Relaxed structures from a DFT study of the aqueous oxidation of the Si-H bond of Si(SiH3)2(OH)-H (a cluster model of silicon) by ClO⁻; 3 further explicit waters, multistep oxidation

They can include metastable forms and fragments. Learned potentials proposed many of the starting structures.

The reactants' complex (1 Cl, 14 H, 5 O and 3 Si atoms, charge -1, singlet), relaxed in B3LYP-D4 in a continuum of water:
23
pbc="F F F"
O -1.218 -0.817 0.327
Si -1.787 0.636 -0.236
Si -1.388 2.377 1.3
Si -0.829 1.184 -2.317
H -3.257 0.489 -0.424
O 1.088 -0.768 1.395
Cl 0.958 -0.514 3.07
O 2.647 1.083 0.255
O -0.299 -2.979 -1.236
O 1.833 -3.19 0.613
H -0.297 -0.797 0.787
H -2.049 3.622 0.818
H -1.932 2.052 2.646
H 0.066 2.65 1.436
H 0.639 1.395 -2.179
H -1.423 2.441 -2.85
H -1.043 0.105 -3.32
H 2.052 0.41 0.688
H 2.152 1.376 -0.524
H 0.487 -3.143 -0.67
H -0.736 -2.225 -0.788
H 1.614 -2.282 0.973
H 2.721 -3.103 0.236

The products' complex (1 Cl, 14 H, 5 O and 3 Si atoms, charge -1, singlet), relaxed in B3LYP-D4 in a continuum of water:
23
pbc="F F F"
O -0.654 1.479 0.477
Si 0.723 0.604 0.744
Si 0.323 -1.04 2.391
Si 2.375 2.163 1.343
H 0.84 -1.017 -0.88
O 1.258 -0.141 -0.642
Cl -2.284 -1.113 -2.974
O -2.82 0.008 -0.112
O 0.175 0.946 -3.067
O 0.035 -2.415 -1.34
H -1.487 0.974 0.267
H -0.166 -0.413 3.649
H 1.569 -1.791 2.706
H -0.701 -2.02 1.933
H 1.976 2.904 2.569
H 2.595 3.15 0.25
H 3.664 1.472 1.617
H -3.653 0.505 -0.128
H -2.708 -0.334 -1.033
H 0.638 0.67 -2.25
H -0.607 0.354 -3.093
H -0.351 -2.866 -0.573
H -0.74 -2.08 -1.855

An intermediate (1 Cl, 14 H, 5 O and 3 Si atoms, charge -1, singlet), relaxed in B3LYP-D4 in a continuum of water:
23
pbc="F F F"
O -1.208 1.457 0.719
Si 0.335 0.52 0.682
Si 1.539 2.033 2.028
Si 0.549 0.78 -1.668
H -0.36 -0.608 1.356
O 1.859 -0.652 0.44
Cl 2.448 -1.418 1.871
O -3.132 -0.07 -0.395
O 0.812 -2.692 -1.06
O -2.001 -2.63 -0.749
H -1.167 2.359 0.365
H 1.214 3.433 1.619
H 1.164 1.933 3.47
H 3.02 1.895 1.953
H 0.392 2.231 -1.982
H 1.823 0.339 -2.299
H -0.557 0.08 -2.382
H -2.456 0.547 -0.002
H -3.32 0.295 -1.272
H 1.254 -2.007 -0.498
H 1.134 -3.542 -0.726
H -2.317 -1.707 -0.633
H -1.025 -2.576 -0.837
